DFT results

- gas-phase ion-pair formation e⁻ + GeMeEt → GeMe⁺ + C2H5⁻ + e⁻: ωB97M-V//ωB97X-D3(BJ) (remark: not checked against measurements) thermochemical threshold energy at 0 K 9.69 eV
- the reaction C2H5* → C2H4* + H* on Si/Ti-terminated Ti5Si3(0001): rev-vdW-DF2 (remark: this method missed its lab check; the program warned about an electronic state; the barrier may be too low, as DFT didn't follow the whole path) activation barrier from the adsorbed reactant 0.85 eV
- reaction TiCl$_{4}$(OH$_{2}$)(g) + e⁻ → TiCl$_{3}$(OH$_{2}$)(g) + Cl⁻(g): B2GP-PLYP-D3(BJ)//ωB97X-D3(BJ) (remark: not checked against measurements) thermochemical threshold energy at 0 K -0.10 eV
- α-cristobalite SiO2(101) with 4.9 single silanols per nm², etch step (*O)3SiF + HF(g) + MeOH(g) → (*O)2SiF2 + *OH + CH3OH(g) (HF breaking the Si-O back bond, with MeOH as the proton's relay), 1.63 nm² cell: HSE06-D3(BJ)//r²SCAN+rVV10 with a CCSD(T) cluster correction (remark: not checked against measurements) co-adsorption energy of both molecules before reaction (negative if bound) -1.33 eV, reaction energy (from the separated reactants to the separated products) 0.25 eV, reaction energy (from the separated reactants to the adsorbed products, before desorption) -0.34 eV
- single gas-phase pair of neutral Ru and Pt atoms, lowest electronic state found, unrestricted calculation: scalar-relativistic r²SCAN expectation value of S² (1.5 Å apart) 2.01, expectation value of S² (1.6 Å apart) 2.01, expectation value of S² (1.8 Å apart) 6.02, expectation value of S² (2 Å apart) 6.03, expectation value of S² (2.2 Å apart) 6.03
- a Si dangling bond (backed by two Si and one Ge) near the interface of SiO2 on Si0.5Ge0.5(001) strained to Si, 0.8 Å into the Si0.5Ge0.5 from interface 2, Fermi level at the VBM of Si0.5Ge0.5, against H2 molecules: HISS (remark: one site in one model; not checked against measurements) formation energy from the H-passivated site (charge +1) 1.60 eV, formation energy from the H-passivated site (charge 0) 1.18 eV, formation energy from the H-passivated site (charge -1) 1.91 eV
- polar orthorhombic (Pca21) HfO2, (111) film at 0% biaxial strain, lowest unconstrained path found for polarization reversal in 32 formula units: HSE06 on r²SCAN+rVV10 geometries (remark: not checked against measurements) switching barrier 70.1 meV per formula unit
- diffusion of the pair of substitutional S and a vacancy on Si sites in bulk C11b WSi2: RPBE (remark: not checked against measurements) migration barrier 1.17 eV
- surface-bound CH$_{3}$C on the (111) facet of molybdenum, surface cell area 1.2 nm²: r²SCAN+rVV10//rev-vdW-DF2 mean formation energy per adsorbate (0.8 per nm², against CH4(g) and H2(g)) 1.23 eV, mean formation energy per adsorbate (1.7 per nm², against CH4(g) and H2(g)) 1.07 eV, mean formation energy per adsorbate (3.3 per nm², against CH4(g) and H2(g)) 1.05 eV, mean formation energy per adsorbate (4.2 per nm², against CH4(g) and H2(g)) 1.05 eV, mean formation energy per adsorbate (5.8 per nm², against CH4(g) and H2(g)) 1.06 eV, mean formation energy per adsorbate (6.7 per nm², against CH4(g) and H2(g)) 1.26 eV
- perovskite CaTiO3 with 4 Y for Ca and 4 Al for Ti in 8 formula units, one quasi-random cell, stress-free, space group P1, pseudocubic axes a ≤ b ≤ c: PBEsol on r²SCAN+rVV10 geometries (remark: not checked against measurements) mean Born effective charge of O along a -2.59 e, mean Born effective charge of O along b -2.62 e, mean Born effective charge of O along c -2.59 e
- ZnRhLa (space group Pnma), structure optimized with r2SCAN, axes chosen so that c > a > b: HSE06 + Boltzmann transport with a constant mean free path (remark: not checked against measurements) transverse orbital magnetoresistance Δρ/ρ (averaged over three axes, with field times mean free path at 100 T nm) 2.9 %, transverse orbital magnetoresistance Δρ/ρ (averaged over three axes, with field times mean free path at 1000 T nm) 55 %, longitudinal orbital magnetoresistance Δρ/ρ (averaged over three axes, with field times mean free path at 100 T nm) 1.3 %, longitudinal orbital magnetoresistance Δρ/ρ (averaged over three axes, with field times mean free path at 1000 T nm) 26 %
- amorphous In-Ga-Zn oxide (In:Ga:Zn = 4:2:3), In atom (neighbours O at 2.06, 2.17, 2.18 and 2.31 Å; nearest metal Zn at 3.01 Å; 2.12 Å from the defect) with the most spin in its sphere at an O vacancy (charge +1; the missing O was bonded to 3 In and 1 Zn; nearest metals Zn at 2.0 Å, In at 2.1 Å, In at 2.5 Å, In at 3.0 Å and Zn at 3.6 Å): HSE06 on r²SCAN geometries (remark: not checked against measurements; a learned potential made the glass; it may ionize in a larger cell; this method's Ga and In couplings were 30 to 70% too small in two measured radicals; the isotropic part lacks core polarization; this form is never the stable one in HSE06) isotropic ¹¹⁵In hyperfine coupling 2729 MHz, principal ¹¹⁵In hyperfine value (smallest in size) 2677 MHz, principal ¹¹⁵In hyperfine value (middle in size) 2681 MHz, principal ¹¹⁵In hyperfine value (largest in size) 2827 MHz
- Si dangling bond with three C back bonds near the interface of SiO$_{2}$ on 4H-SiC{0001} polar faces, 0.8 Å into the 4H-SiC from interface 1, the Si face, (0001), of 4H-SiC against SiO2, total charge 0, reaction: Si• + NH3 → Si-NH2 + H: LC-ωPBE (remark: one path at one site in one model; an end point may not be fully relaxed; the path dips below its start; not checked against measurements) reaction energy (final less initial state) 1.78 eV
- ScAl$_{3}$ (space group Pm$\bar{3}$m), W replacing Sc at the coherent twin interface with (111) twin plane, mirror twin: PBEsol on rescaled r²SCAN geometries (VASP) (remark: not checked against measurements; the reference site may not be converged) segregation energy (on the site nearest the fault plane, negative if bound) 0.040 eV, segregation energy (on the lowest site near the fault, negative if bound) -0.104 eV
- Ru(0001) with 1 ML of H in fcc sites, C atom (in C2H3; bonded to 2 H and C, and to Ru of the surface) of reacted C2H2 (turned into C2H3 (with H from the slab, on Ru)), surface coverage 0.99 nm⁻²: RPBE ΔSCF on r²SCAN+rVV10 geometries (remark: not checked against measurements; other products may be lower) core-level C 1s binding-energy shift (relative to C bonded to H and C in gaseous C2H2, after adding the adsorbate-free surface's work function) -2.79 eV
- ordered Hf$_{0.5}$Zr$_{0.5}$O$_{2}$ (space group Pc), point defect H$_\text{i}$, polar orthorhombic phase, Hf and Zr in alternate (001) planes, charge 0, spin 1/2, about C1 symmetry, nucleus: Zr with 7 O at 2.05 to 2.25 Å, 3.53 Å from the atom with the most spin: r²SCAN on HSE06 geometries (remark: this charge is never the stable one) net spin on the atom (in its Voronoi cell) 0.021 electrons
- gaseous TiCl3(OSiMe3), name: trichloro(trimethylsiloxo)titanium: ωB97M-V without VV10//ωB97X-D3(BJ) (remark: not checked against measurements) mean static electronic polarizability 21.3 Å³
- gaseous AlHMe, name: hydrido(methyl)aluminium: PBE0-D3(BJ)//ωB97X-D3(BJ) adiabatic ionization energy 6.67 eV
- Be (01$\bar{1}$2) (space group P6$_{3}$/mmc), reconstructed surface, 2.26 × 10.60 Å in-plane cell, 15.8 Å slab cleaved across a 0.44 Å interlayer gap: DFT (r2SCAN) work function 4.83 eV; vs measured: Be (hcp, P63/mmc): work function 4.98 eV
- gas-phase ion-pair formation e⁻ + BF3(NHMe2) → BF3⁻ + HNMe2⁺ + e⁻: B2GP-PLYP-D3(BJ)//ωB97X-D3(BJ) (remark: not checked against measurements) thermochemical threshold energy at 0 K 9.94 eV
- dimerized Si(100)-(2×1) surface saturated with one Cl atom per dimer atom, reaction Si2H6 → SiH2(SiH3)* + H* (opening one of the surface's Si-Si bonds), 1.18 nm² supercell: HSE06-D3(BJ)//r²SCAN+rVV10 (remark: r2SCAN+rVV10 missed its lab check on barriers; a higher saddle may lie on the way; a lower, reacted state exists) activation barrier (from the adsorbed state) 2.08 eV
- amorphous InGaZnO4 of low density (5.53 g/cm³), 11 O atoms (those within 4 Å of the defect) at an O vacancy holding one H (charge -1; as H on metal; the missing O was bonded to 1 Ga and 2 Zn; nearest metals Zn at 1.8 Å, Zn at 2.5 Å, Ga at 2.7 Å, Zn at 3.4 Å and Ga at 3.8 Å): DFT (r2SCAN) (remark: not checked against measurements; a learned potential made the glass; metals trap two of the electrons, and in HSE06 such forms are almost never as stable as charge +1; without the cell's charged background, about 0.2 eV higher per unit of positive charge) mean initial-state O 1s binding-energy shift (relative to the same atoms without the defect) -0.06 eV
- amorphous MoO$_{3}$, OH coverage 4.1 nm⁻² (native MoOx model), reaction SiMe2(NMe2)2 → SiMe2(NMe2)* + NMe2* (SiMe2(NMe2)2 = bis(dimethylamino)dimethylsilane), 1.46 nm² supercell: HSE06-D3(BJ)//r²SCAN+rVV10 (remark: not checked against measurements; one patch of a glass that a learned potential made) reaction energy (from the separated reactants to the adsorbed products) -1.56 eV
- w-AlN:Sc with Sc at 8.33% of cation sites, (0001) epitaxial film, -1% biaxial strain, alloy modeled by one Al$_{44}$Sc$_{4}$N$_{48}$ SQS: r²SCAN+rVV10 (remark: this method missed its lab check) electromechanical coupling kt² 7.0 %